First-principles data

zinc-blende HgSe (F-43m), -2.4% biaxial strain in the (111) plane by r2SCAN => lowest zone-centre optic mode frequency (negative when imaginary) 120.7 cm⁻¹